Within r2SCAN+rVV10, Ag$_{2}$HgSiTe$_{4}$ (space group I$\bar{4}$2m, #121) is found to have a modulus of elasticity in shear of 14 GPa and a Young's modulus of 38 GPa.